DFT results

Formula & System & Theory & Remark & Result \\
\hline
a free-standing (110) film of 3 cation layers cut from tetragonal (P42/nmc) ZrO2 & indexed on a 3.6 × 3.6 × 5.2 Å cell, bare & LDA on r²SCAN+rVV10 geometries & not checked against measurements; the film left that phase as it relaxed, and what it became depends on the search & excess energy per surface area (mean of both faces, relative to the crystal) 1.639 J/m²; energy relative to the bulk monoclinic (P21/c) phase 957.1 meV per cation; magnitude of the difference between its faces' vacuum levels 0.02 eV \\
unsupported 8-cation-layer (011) slab cleaved from ferroelectric o-HfO2 (Pca21) & 1 by 2 cell, polar axis c, positive face gains 3 F⁻ and negative face has as many O swapped out for F per 74 Å² cell & one-shot HSE06 on r²SCAN+rVV10 orbitals and geometries & not checked against measurements; includes the effect of the field from its faces' net charge; it may have no barrier to the lower form; only metastable & excess energy per surface area (mean of both faces, relative to the crystal and free HF and H2O at 0 K) 0.716 J/m²; energy relative to the bulk monoclinic (P21/c) phase and free HF and H2O at 0 K 279.3 meV per cation \\